## ordered Ga₀.₂Al₀.₈As (space group #160)
PBEsol results
CBM effective mass: 0.09 mₑ

## K2NaH2F (space group Cm)
HSE06 results
CBM effective mass: 0.60 mₑ

## CaINSr (space group #160)
PBEsol results
CBM effective mass: 0.50 mₑ

## CsI₂K₂ORb (space group #107)
LDA results
CBM effective mass: 0.31 mₑ

## Mg2HgN2 (space group C2/m)
HSE06 results
CBM effective mass: 0.30 mₑ

## Li₂CN₂ (dilithium cyanamide) (space group #139)
LDA results
CBM effective mass: 0.70 mₑ

## Al₃N₇Sc₄ (space group #166)
HSE06 results
CBM effective mass: 0.39 mₑ

## Al₂As₂GaSb (space group #119)
LDA results
remark: doubtful
CBM effective mass: 0.08 mₑ

## PtNi3O6 (space group R3)
r2SCAN results
CBM effective mass: 2.41 mₑ

## CsLi₂P (space group #166)
PBEsol results
CBM effective mass: 0.25 mₑ

## AlIrLi₂O₄ (space group #10)
N12 results
CBM effective mass: 1.05 mₑ

## B₂BaO₆Si (space group #148)
r2SCAN results
remark: doubtful: two programs disagree under PBEsol
CBM effective mass: 1.09 mₑ